DFT results

We ran AM05 on rhombohedral ZnCdGaAl$_{3}$O$_{8}$ (R3m) and found that its harmonic average of the effective mass of holes over crystal directions is 0.979 m_e.

When orthorhombic Li$_{2}$SiO$_{3}$ (Cmc2$_{1}$) ((001) in-plane biaxial strain of -3.6%, no out-of-plane cell relaxation) is calculated with rev-vdW-DF2, the harmonic average of the effective mass of holes over crystal directions is 2.765 m_e, the elastic strain energy is 16.30 meV/atom and the avg. in-plane stress (+ = tension) is -7.954 GPa.

When trigonal NaLiS$_{2}$ (P3m1) is calculated with PBEsol (remark: doubtful), the harmonic average of the effective mass of holes over crystal directions is 0.840 m_e.

We ran PBE on CePbAl2O6 (R32) (-1.2% biaxial strain in the (0001) plane) and found that its harmonic average of the effective mass of holes over crystal directions is 1.650 m_e, its elastic strain energy is 4.438 meV/atom and its avg. in-plane stress (+ = tension) is -5.051 GPa.